low-temperature covellite (CuS) (r2SCAN-relaxed structure, a < b < c) was studied in HSE06 + Boltzmann transport with a constant mean free path (remark: not checked against measurements), where its relative resistivity change in a transverse magnetic field (orbital effect, averaged over three axes, B times mean free path of 100 T nm) equals 0.79 %, its relative resistivity change in a transverse magnetic field (orbital effect, averaged over three axes, B times mean free path of 1000 T nm) equals 28 %, its longitudinal orbital MR ratio [ρ(B) − ρ(0)]/ρ(0) at Bℓ = 100 T nm, three-axis mean equals 0.53 % and its longitudinal orbital MR ratio [ρ(B) − ρ(0)]/ρ(0) at Bℓ = 1000 T nm, three-axis mean equals 5.8 %.
Within r2SCAN + SOC + Boltzmann transport with a constant mean free path, Hf3Cu4Si2 (space group P-62m, #189) (r²SCAN geometry) (remark: not checked against measurements) is found to have a relative resistivity change in a transverse magnetic field (orbital effect, averaged over three axes, B times mean free path of 100 T nm) of 2.1 %, a relative resistivity change in a transverse magnetic field (orbital effect, averaged over three axes, B times mean free path of 1000 T nm) of 56 %, a longitudinal orbital MR ratio [ρ(B) − ρ(0)]/ρ(0) at Bℓ = 100 T nm, three-axis mean of 0.72 % and a longitudinal orbital MR ratio [ρ(B) − ρ(0)]/ρ(0) at Bℓ = 1000 T nm, three-axis mean of 13 %.
Within PBEsol + Boltzmann transport with a constant mean free path, rutile NbO2 (r²SCAN geometry) (remark: not checked against measurements; the lattice has imaginary phonons at 295 K in one or more functionals) is found to have a relative resistivity change in a transverse magnetic field (orbital effect, averaged over three axes, B times mean free path of 100 T nm) of 0.18 %, a relative resistivity change in a transverse magnetic field (orbital effect, averaged over three axes, B times mean free path of 1000 T nm) of 9.9 %, a longitudinal orbital MR ratio [ρ(B) − ρ(0)]/ρ(0) at Bℓ = 100 T nm, three-axis mean of 0.12 % and a longitudinal orbital MR ratio [ρ(B) − ρ(0)]/ρ(0) at Bℓ = 1000 T nm, three-axis mean of 6.0 %.
Within r2SCAN + SOC + Boltzmann transport with a constant mean free path, A15 Mo3Ga (space group Pm-3n) (r2SCAN structure) (remark: not checked against measurements) is found to have a relative resistivity change in a transverse magnetic field (orbital effect, averaged over three axes, B times mean free path of 100 T nm) of 1.4 %, a relative resistivity change in a transverse magnetic field (orbital effect, averaged over three axes, B times mean free path of 1000 T nm) of 32 %, a longitudinal orbital MR ratio [ρ(B) − ρ(0)]/ρ(0) at Bℓ = 100 T nm, three-axis mean of 0.18 % and a longitudinal orbital MR ratio [ρ(B) − ρ(0)]/ρ(0) at Bℓ = 1000 T nm, three-axis mean of 2.6 %.
Within LAK + Boltzmann transport with a constant mean free path, PdP3 (space group Im-3, #204) (r²SCAN geometry) (remark: not checked against measurements) is found to have a relative resistivity change in a transverse magnetic field (orbital effect, averaged over three axes, B times mean free path of 100 T nm) of 3.3 %, a relative resistivity change in a transverse magnetic field (orbital effect, averaged over three axes, B times mean free path of 1000 T nm) of 73 %, a longitudinal orbital MR ratio [ρ(B) − ρ(0)]/ρ(0) at Bℓ = 100 T nm, three-axis mean of 2.0 % and a longitudinal orbital MR ratio [ρ(B) − ρ(0)]/ρ(0) at Bℓ = 1000 T nm, three-axis mean of 32 %.
Within r2SCAN + Boltzmann transport with a constant mean free path, Rb2LaNb2O7 (space group Cmcm, #63) (structure relaxed with r2SCAN, axes chosen so that a > b > c) (remark: not checked against measurements) is found to have a relative resistivity change in a transverse magnetic field (orbital effect, averaged over three axes, B times mean free path of 100 T nm) of 0.52 %, a relative resistivity change in a transverse magnetic field (orbital effect, averaged over three axes, B times mean free path of 1000 T nm) of 30 %, a longitudinal orbital MR ratio [ρ(B) − ρ(0)]/ρ(0) at Bℓ = 100 T nm, three-axis mean of 0.81 % and a longitudinal orbital MR ratio [ρ(B) − ρ(0)]/ρ(0) at Bℓ = 1000 T nm, three-axis mean of 20 %.
LaCuSb2 (space group P4/nmm) (r2SCAN structure) was studied in r2SCAN + SOC + Boltzmann transport with a constant mean free path (remark: not checked against measurements; without dispersion, so weakly bound layers or chains may lie too far apart), where its relative resistivity change in a transverse magnetic field (orbital effect, averaged over three axes, B times mean free path of 100 T nm) equals 1.9 %, its relative resistivity change in a transverse magnetic field (orbital effect, averaged over three axes, B times mean free path of 1000 T nm) equals 63 %, its longitudinal orbital MR ratio [ρ(B) − ρ(0)]/ρ(0) at Bℓ = 100 T nm, three-axis mean equals 0.99 % and its longitudinal orbital MR ratio [ρ(B) − ρ(0)]/ρ(0) at Bℓ = 1000 T nm, three-axis mean equals 22 %.
spinel CuRh2S4 (space group Fd-3m, #227) (r²SCAN geometry) was studied in r2SCAN + Boltzmann transport with a constant mean free path (remark: not checked against measurements), where its relative resistivity change in a transverse magnetic field (orbital effect, averaged over three axes, B times mean free path of 100 T nm) equals 2.5 %, its relative resistivity change in a transverse magnetic field (orbital effect, averaged over three axes, B times mean free path of 1000 T nm) equals 70 %, its longitudinal orbital MR ratio [ρ(B) − ρ(0)]/ρ(0) at Bℓ = 100 T nm, three-axis mean equals 1.2 % and its longitudinal orbital MR ratio [ρ(B) − ρ(0)]/ρ(0) at Bℓ = 1000 T nm, three-axis mean equals 22 %.
Within HSE06 + Boltzmann transport with a constant mean free path, CsCl-type YTl (space group Pm-3m) (r2SCAN structure) (remark: not checked against measurements) is found to have a relative resistivity change in a transverse magnetic field (orbital effect, averaged over three axes, B times mean free path of 100 T nm) of 0.62 %, a relative resistivity change in a transverse magnetic field (orbital effect, averaged over three axes, B times mean free path of 1000 T nm) of 36 %, a longitudinal orbital MR ratio [ρ(B) − ρ(0)]/ρ(0) at Bℓ = 100 T nm, three-axis mean of 0.31 % and a longitudinal orbital MR ratio [ρ(B) − ρ(0)]/ρ(0) at Bℓ = 1000 T nm, three-axis mean of 16 %.
Within PBEsol + Boltzmann transport with a constant mean free path, fcc Cs (r²SCAN geometry) (remark: not checked against measurements) is found to have a relative resistivity change in a transverse magnetic field (orbital effect, averaged over three axes, B times mean free path of 100 T nm) of 0.11 %, a relative resistivity change in a transverse magnetic field (orbital effect, averaged over three axes, B times mean free path of 1000 T nm) of 3.7 %, a longitudinal orbital MR ratio [ρ(B) − ρ(0)]/ρ(0) at Bℓ = 100 T nm, three-axis mean of 0.18 % and a longitudinal orbital MR ratio [ρ(B) − ρ(0)]/ρ(0) at Bℓ = 1000 T nm, three-axis mean of 5.2 %.
Sr3Ag2 (space group R-3, #148) (r²SCAN geometry) was studied in r2SCAN + Boltzmann transport with a constant mean free path (remark: not checked against measurements), where its relative resistivity change in a transverse magnetic field (orbital effect, averaged over three axes, B times mean free path of 100 T nm) equals 6.4 %, its relative resistivity change in a transverse magnetic field (orbital effect, averaged over three axes, B times mean free path of 1000 T nm) equals 110 %, its longitudinal orbital MR ratio [ρ(B) − ρ(0)]/ρ(0) at Bℓ = 100 T nm, three-axis mean equals 3.8 % and its longitudinal orbital MR ratio [ρ(B) − ρ(0)]/ρ(0) at Bℓ = 1000 T nm, three-axis mean equals 46 %.
Within LAK + Boltzmann transport with a constant mean free path, Rh3Pb2S2 (space group R-3m) (r2SCAN structure) (remark: not checked against measurements) is found to have a relative resistivity change in a transverse magnetic field (orbital effect, averaged over three axes, B times mean free path of 100 T nm) of 1.4 %, a relative resistivity change in a transverse magnetic field (orbital effect, averaged over three axes, B times mean free path of 1000 T nm) of 41 %, a longitudinal orbital MR ratio [ρ(B) − ρ(0)]/ρ(0) at Bℓ = 100 T nm, three-axis mean of 0.88 % and a longitudinal orbital MR ratio [ρ(B) − ρ(0)]/ρ(0) at Bℓ = 1000 T nm, three-axis mean of 27 %.
Within LAK + Boltzmann transport with a constant mean free path, LaAuSb (space group P63/mmc, #194) (r²SCAN geometry) (remark: not checked against measurements; without dispersion, so weakly bound layers or chains may lie too far apart; its Fermi surface is small, so slight doping could change this greatly) is found to have a relative resistivity change in a transverse magnetic field (orbital effect, averaged over three axes, B times mean free path of 100 T nm) of 16 %, a relative resistivity change in a transverse magnetic field (orbital effect, averaged over three axes, B times mean free path of 1000 T nm) of 380 %, a longitudinal orbital MR ratio [ρ(B) − ρ(0)]/ρ(0) at Bℓ = 100 T nm, three-axis mean of 5.5 % and a longitudinal orbital MR ratio [ρ(B) − ρ(0)]/ρ(0) at Bℓ = 1000 T nm, three-axis mean of 29 %.
Heusler Au2ScAl (r²SCAN geometry) was studied in LAK + Boltzmann transport with a constant mean free path (remark: not checked against measurements), where its relative resistivity change in a transverse magnetic field (orbital effect, averaged over three axes, B times mean free path of 100 T nm) equals 1.3 %, its relative resistivity change in a transverse magnetic field (orbital effect, averaged over three axes, B times mean free path of 1000 T nm) equals 40 %, its longitudinal orbital MR ratio [ρ(B) − ρ(0)]/ρ(0) at Bℓ = 100 T nm, three-axis mean equals 0.89 % and its longitudinal orbital MR ratio [ρ(B) − ρ(0)]/ρ(0) at Bℓ = 1000 T nm, three-axis mean equals 11 %.
Within r2SCAN + SOC + Boltzmann transport with a constant mean free path, BaPtCd2 (space group Cmcm, #63) (after r2SCAN structural relaxation, unit cell with a < c < b) (remark: not checked against measurements) is found to have a relative resistivity change in a transverse magnetic field (orbital effect, averaged over three axes, B times mean free path of 100 T nm) of 2.8 %, a relative resistivity change in a transverse magnetic field (orbital effect, averaged over three axes, B times mean free path of 1000 T nm) of 75 %, a longitudinal orbital MR ratio [ρ(B) − ρ(0)]/ρ(0) at Bℓ = 100 T nm, three-axis mean of 1.4 % and a longitudinal orbital MR ratio [ρ(B) − ρ(0)]/ρ(0) at Bℓ = 1000 T nm, three-axis mean of 23 %.
Within PBEsol + Boltzmann transport with a constant mean free path, SnNb3S6 (space group P63/mcm, #193) (r²SCAN geometry) (remark: not checked against measurements) is found to have a relative resistivity change in a transverse magnetic field (orbital effect, averaged over three axes, B times mean free path of 100 T nm) of 2.2 %, a relative resistivity change in a transverse magnetic field (orbital effect, averaged over three axes, B times mean free path of 1000 T nm) of 58 %, a longitudinal orbital MR ratio [ρ(B) − ρ(0)]/ρ(0) at Bℓ = 100 T nm, three-axis mean of 0.25 % and a longitudinal orbital MR ratio [ρ(B) − ρ(0)]/ρ(0) at Bℓ = 1000 T nm, three-axis mean of 1.4 %.
cubic LuH2 (r²SCAN geometry) was studied in r2SCAN + SOC + Boltzmann transport with a constant mean free path (remark: not checked against measurements), where its relative resistivity change in a transverse magnetic field (orbital effect, averaged over three axes, B times mean free path of 100 T nm) equals 0.055 %, its relative resistivity change in a transverse magnetic field (orbital effect, averaged over three axes, B times mean free path of 1000 T nm) equals 4.8 %, its longitudinal orbital MR ratio [ρ(B) − ρ(0)]/ρ(0) at Bℓ = 100 T nm, three-axis mean equals 0.058 % and its longitudinal orbital MR ratio [ρ(B) − ρ(0)]/ρ(0) at Bℓ = 1000 T nm, three-axis mean equals 4.8 %.
La2PBr2 (space group P-3m1) (r2SCAN structure) was studied in HSE06 + Boltzmann transport with a constant mean free path (remark: not checked against measurements; without dispersion, so weakly bound layers or chains may lie too far apart), where its relative resistivity change in a transverse magnetic field (orbital effect, averaged over three axes, B times mean free path of 100 T nm) equals 0.43 %, its relative resistivity change in a transverse magnetic field (orbital effect, averaged over three axes, B times mean free path of 1000 T nm) equals 30 %, its longitudinal orbital MR ratio [ρ(B) − ρ(0)]/ρ(0) at Bℓ = 100 T nm, three-axis mean equals 0.16 % and its longitudinal orbital MR ratio [ρ(B) − ρ(0)]/ρ(0) at Bℓ = 1000 T nm, three-axis mean equals 13 %.
Within r2SCAN + Boltzmann transport with a constant mean free path, ScCu4Sn (space group F-43m, #216) (r²SCAN geometry) (remark: not checked against measurements; the lattice has imaginary phonons at 295 K in one or more functionals) is found to have a relative resistivity change in a transverse magnetic field (orbital effect, averaged over three axes, B times mean free path of 100 T nm) of 1.6 %, a relative resistivity change in a transverse magnetic field (orbital effect, averaged over three axes, B times mean free path of 1000 T nm) of 32 %, a longitudinal orbital MR ratio [ρ(B) − ρ(0)]/ρ(0) at Bℓ = 100 T nm, three-axis mean of 0.94 % and a longitudinal orbital MR ratio [ρ(B) − ρ(0)]/ρ(0) at Bℓ = 1000 T nm, three-axis mean of 14 %.
Within PBEsol + Boltzmann transport with a constant mean free path, Ca3Au4 (space group R-3) (r2SCAN structure) (remark: not checked against measurements) is found to have a relative resistivity change in a transverse magnetic field (orbital effect, averaged over three axes, B times mean free path of 100 T nm) of 4.4 %, a relative resistivity change in a transverse magnetic field (orbital effect, averaged over three axes, B times mean free path of 1000 T nm) of 94 %, a longitudinal orbital MR ratio [ρ(B) − ρ(0)]/ρ(0) at Bℓ = 100 T nm, three-axis mean of 2.3 % and a longitudinal orbital MR ratio [ρ(B) − ρ(0)]/ρ(0) at Bℓ = 1000 T nm, three-axis mean of 38 %.
LuMo6S8 (space group R-3, #148) (r²SCAN geometry) was studied in r2SCAN + Boltzmann transport with a constant mean free path (remark: not checked against measurements), where its relative resistivity change in a transverse magnetic field (orbital effect, averaged over three axes, B times mean free path of 100 T nm) equals 1.2 %, its relative resistivity change in a transverse magnetic field (orbital effect, averaged over three axes, B times mean free path of 1000 T nm) equals 29 %, its longitudinal orbital MR ratio [ρ(B) − ρ(0)]/ρ(0) at Bℓ = 100 T nm, three-axis mean equals 0.45 % and its longitudinal orbital MR ratio [ρ(B) − ρ(0)]/ρ(0) at Bℓ = 1000 T nm, three-axis mean equals 15 %.
tetragonal HfH2 (r²SCAN geometry) was studied in r2SCAN + SOC + Boltzmann transport with a constant mean free path (remark: not checked against measurements), where its relative resistivity change in a transverse magnetic field (orbital effect, averaged over three axes, B times mean free path of 100 T nm) equals 1.4 %, its relative resistivity change in a transverse magnetic field (orbital effect, averaged over three axes, B times mean free path of 1000 T nm) equals 79 %, its longitudinal orbital MR ratio [ρ(B) − ρ(0)]/ρ(0) at Bℓ = 100 T nm, three-axis mean equals 0.59 % and its longitudinal orbital MR ratio [ρ(B) − ρ(0)]/ρ(0) at Bℓ = 1000 T nm, three-axis mean equals 22 %.
AgMo6Te6 (space group C2/m) (r2SCAN structure, axes b < c < a) was studied in r2SCAN + Boltzmann transport with a constant mean free path (remark: not checked against measurements; without dispersion, so weakly bound layers or chains may lie too far apart), where its relative resistivity change in a transverse magnetic field (orbital effect, averaged over three axes, B times mean free path of 100 T nm) equals 0.55 %, its relative resistivity change in a transverse magnetic field (orbital effect, averaged over three axes, B times mean free path of 1000 T nm) equals 26 %, its longitudinal orbital MR ratio [ρ(B) − ρ(0)]/ρ(0) at Bℓ = 100 T nm, three-axis mean equals 0.30 % and its longitudinal orbital MR ratio [ρ(B) − ρ(0)]/ρ(0) at Bℓ = 1000 T nm, three-axis mean equals 12 %.
LaRu3Si2 (space group P6/mmm, #191) (r²SCAN geometry) was studied in PBEsol + Boltzmann transport with a constant mean free path (remark: not checked against measurements), where its relative resistivity change in a transverse magnetic field (orbital effect, averaged over three axes, B times mean free path of 100 T nm) equals 1.2 %, its relative resistivity change in a transverse magnetic field (orbital effect, averaged over three axes, B times mean free path of 1000 T nm) equals 44 %, its longitudinal orbital MR ratio [ρ(B) − ρ(0)]/ρ(0) at Bℓ = 100 T nm, three-axis mean equals 0.25 % and its longitudinal orbital MR ratio [ρ(B) − ρ(0)]/ρ(0) at Bℓ = 1000 T nm, three-axis mean equals 8.3 %.